Computed values

| formula | space group | case | theory | remark | result |
|---|---|---|---|---|---|
| tetragonal HfSiO$_4$ | #141 | silicon–silicon defect pair (SiHf–SiHf), charge +3, C1 symmetry, local vibrational mode: the highest of 4 found about its light atoms, in a phonon gap | r²SCAN | its lab check passed, but had no case like this; further local modes may be missing | wave number within the harmonic approximation 759 cm⁻¹; mode wavenumber in the harmonic approximation when both Si atoms in the defect are ³⁰Si rather than ²⁸Si 755 cm⁻¹ |
| the gas-phase ligand exchange In(C2H5)(CH3)2 + Zn(C2H5)2 → In(C2H5)2(CH3) + Zn(C2H5)(CH3) | - | - | ωB97X-D3(BJ) | - | molar reaction entropy Δ$_r$S at T = 298 K and p = 1 bar -8.1 J/(mol K); ZPE contribution to the enthalpy of reaction -0.3 kJ mol⁻¹ |
| reaction Si2H6* + Cl* → SiH3SiH2* + HCl* on Si-terminated MnP-type RhSi(011) (axes b < a < c) precovered with 8.8 Cl per nm² | - | 1.58 nm² cell | optB88-vdW//rev-vdW-DF2 | the same calculation in rev-vdW-DF2 missed its lab check on clean surfaces' barriers; the clean surface was searched harder than the layer; DFT didn't follow the whole path; it binds differently on the clean surface | TS energy shift, covered minus clean surface, gas-referenced 1.03 eV |
| H$_2$ on I-precovered Mo(321) (6.3 I/nm²) | - | 1.11 nm² cell | optB88-vdW//rev-vdW-DF2 | the same calculation in rev-vdW-DF2 missed its lab check on clean surfaces; an adsorbed state may be short-lived | E$_{ad}$ (negative = bound) -0.07 eV |